compound	space group	method	calculated direct gap Eg,dir [eV]
ordered Mg0.5Zn0.5Se	P3m1	PBE0@PBE	3.366